Simulation summary

[PBEsol] InAl2GaPAs3 (space group Pm): mean atomic volume = 23 Å^3/atom